Computed values

Q: What does DFT-r2SCAN give for a Re dopant on a Hf site (ReHf) in orthorhombic hafnium(IV) oxide (space group Pca21, No. 29)?
A: The shortest Re–O separation, defect charge -5 is 2.05 Å and the distance of the Re atom from the lattice site, charge -5 is 0.96 Å.